{"formula": "Bi₄Ir", "sg": "R3̄m", "xc": "r2SCAN+rVV10", "elastic constant C11 [GPa]": 59.7, "elastic constant C12 [GPa]": 35.2, "elastic constant C13 [GPa]": 19.6, "elastic constant C33 [GPa]": 29.6, "elastic constant C44 [GPa]": 5.5, "elastic constant C14 [GPa]": 0.2}
{"formula": "ordered Mg₀.₅Hg₀.₅S", "sg": "P3m1", "xc": "r2SCAN meta-GGA", "elastic constant C11 [GPa]": 82.8, "elastic constant C12 [GPa]": 50.1, "elastic constant C13 [GPa]": 42.0, "elastic constant C33 [GPa]": 94.0, "elastic constant C44 [GPa]": 14.6, "elastic constant C14 [GPa]": 0.0}
{"formula": "Ba3Pd4Zn2In2", "sg": "P-3m1", "xc": "r2SCAN meta-GGA", "elastic constant C11 [GPa]": 72.2, "elastic constant C12 [GPa]": 50.8, "elastic constant C13 [GPa]": 31.8, "elastic constant C33 [GPa]": 58.1, "elastic constant C44 [GPa]": 16.0, "elastic constant C14 [GPa]": -2.8}
{"formula": "Sc2NiGeSi", "sg": "C2/m", "xc": "r2SCAN meta-GGA", "elastic constant C44 [GPa]": 74.2, "elastic constant C55 [GPa]": 77.9, "elastic constant C66 [GPa]": 72.4, "elastic constant C15 [GPa]": 7.6, "elastic constant C25 [GPa]": 1.0, "elastic constant C35 [GPa]": 2.2}
{"formula": "C₄H₈AgNO₄S₂", "sg": "P2₁/c", "xc": "r2SCAN+rVV10", "elastic constant C46 [GPa]": 0.8}
{"formula": "Br₁₀CoY₆", "sg": "P1̄", "xc": "r2SCAN+rVV10", "elastic constant C11 [GPa]": 54.1, "elastic constant C12 [GPa]": 10.7, "elastic constant C13 [GPa]": 9.5, "elastic constant C22 [GPa]": 53.6, "elastic constant C23 [GPa]": 12.9, "elastic constant C33 [GPa]": 46.5}
{"formula": "LaCuZnAs2", "sg": "P3m1", "xc": "r2SCAN meta-GGA", "elastic constant C11 [GPa]": 153, "elastic constant C12 [GPa]": 40.5, "elastic constant C13 [GPa]": 46.1, "elastic constant C33 [GPa]": 148, "elastic constant C44 [GPa]": 3.7, "elastic constant C14 [GPa]": 6.6}
{"formula": "AsBeGeP", "sg": "I2₁2₁2₁", "xc": "r2SCAN meta-GGA", "elastic constant C11 [GPa]": 147, "elastic constant C12 [GPa]": 52.7, "elastic constant C13 [GPa]": 51.1, "elastic constant C22 [GPa]": 147, "elastic constant C23 [GPa]": 50.3, "elastic constant C33 [GPa]": 151}
{"formula": "As₂In₂Mg", "sg": "P6₃/mmc", "xc": "r2SCAN meta-GGA", "elastic constant C11 [GPa]": 99.1, "elastic constant C12 [GPa]": 33.6, "elastic constant C13 [GPa]": 29.4, "elastic constant C33 [GPa]": 115, "elastic constant C44 [GPa]": 22.2}
{"formula": "BiTiS2", "sg": "P2/c", "xc": "r2SCAN meta-GGA", "elastic constant C11 [GPa]": 163, "elastic constant C12 [GPa]": 34.6, "elastic constant C13 [GPa]": 45.7, "elastic constant C22 [GPa]": 130, "elastic constant C23 [GPa]": 40.3, "elastic constant C33 [GPa]": 120}
{"formula": "BaCa2LaTe4", "sg": "P2/m", "xc": "r2SCAN+rVV10", "elastic constant C46 [GPa]": 14.4}
{"formula": "AgBr₅Na₄", "sg": "Immm", "xc": "r2SCAN+rVV10", "elastic constant C11 [GPa]": 46.7, "elastic constant C12 [GPa]": 13.5, "elastic constant C13 [GPa]": 25.1, "elastic constant C22 [GPa]": 56.3, "elastic constant C23 [GPa]": 13.4, "elastic constant C33 [GPa]": 45.6}
{"formula": "In5Ga4Sn", "sg": "Cm", "xc": "r2SCAN meta-GGA", "elastic constant C46 [GPa]": -9.3}
{"formula": "Br₃InMg", "sg": "Pnma", "xc": "r2SCAN+rVV10", "elastic constant C11 [GPa]": 27.0, "elastic constant C12 [GPa]": 16.0, "elastic constant C13 [GPa]": 15.3, "elastic constant C22 [GPa]": 45.2, "elastic constant C23 [GPa]": 13.0, "elastic constant C33 [GPa]": 32.6}
{"formula": "CuF₆Ir", "sg": "P1̄", "xc": "r2SCAN meta-GGA", "elastic constant C24 [GPa]": -5.8, "elastic constant C25 [GPa]": 0.7, "elastic constant C26 [GPa]": -1.2, "elastic constant C34 [GPa]": 12.3, "elastic constant C35 [GPa]": -9.4, "elastic constant C36 [GPa]": -7.8}
{"formula": "La₂NiO₆Ru", "sg": "P2₁/c", "xc": "r2SCAN+U", "elastic constant C11 [GPa]": 267, "elastic constant C12 [GPa]": 145, "elastic constant C13 [GPa]": 139, "elastic constant C22 [GPa]": 185, "elastic constant C23 [GPa]": 134, "elastic constant C33 [GPa]": 249}
{"formula": "AlN₇O₂Si₅Sr", "sg": "P1", "xc": "r2SCAN meta-GGA", "elastic constant C44 [GPa]": 48.0, "elastic constant C55 [GPa]": 84.5, "elastic constant C66 [GPa]": 84.9, "elastic constant C14 [GPa]": 39.7, "elastic constant C15 [GPa]": -11.4, "elastic constant C16 [GPa]": 6.0}
{"formula": "CrMg₂S₈Y₃", "sg": "R3̄m", "xc": "r2SCAN meta-GGA", "elastic constant C11 [GPa]": 111, "elastic constant C12 [GPa]": 52.0, "elastic constant C13 [GPa]": 44.0, "elastic constant C33 [GPa]": 115, "elastic constant C44 [GPa]": 23.2, "elastic constant C14 [GPa]": 6.7}
{"formula": "Sr2Fe3Sb(PO4)6", "sg": "R3", "xc": "r2SCAN+U", "elastic constant C11 [GPa]": 95.7, "elastic constant C12 [GPa]": 1.5, "elastic constant C13 [GPa]": 51.7, "elastic constant C33 [GPa]": 196, "elastic constant C44 [GPa]": 54.9, "elastic constant C14 [GPa]": -9.3}
{"formula": "Ag2BiS3", "sg": "P-1", "xc": "r2SCAN meta-GGA", "elastic constant C45 [GPa]": 1.0, "elastic constant C46 [GPa]": -1.2, "elastic constant C56 [GPa]": 1.1}
{"formula": "C₁₂H₁₂CdO₆", "sg": "C222₁", "xc": "r2SCAN+rVV10", "elastic constant C44 [GPa]": 3.0, "elastic constant C55 [GPa]": 15.9, "elastic constant C66 [GPa]": 2.1}
{"formula": "Ba3Rh3Sn", "sg": "Cmcm", "xc": "r2SCAN meta-GGA", "elastic constant C44 [GPa]": 15.9, "elastic constant C55 [GPa]": 20.6, "elastic constant C66 [GPa]": 18.0}
{"formula": "Pt3Al", "sg": "I4/mcm", "xc": "r2SCAN meta-GGA", "elastic constant C11 [GPa]": 369, "elastic constant C12 [GPa]": 148, "elastic constant C13 [GPa]": 201, "elastic constant C33 [GPa]": 325, "elastic constant C44 [GPa]": 96.9, "elastic constant C66 [GPa]": 39.1}
{"formula": "Co₇Ge₃", "sg": "C2/m", "xc": "r2SCAN meta-GGA", "elastic constant C44 [GPa]": 57.2, "elastic constant C55 [GPa]": 76.5, "elastic constant C66 [GPa]": 95.2, "elastic constant C15 [GPa]": 31.8, "elastic constant C25 [GPa]": -14.5, "elastic constant C35 [GPa]": -11.4}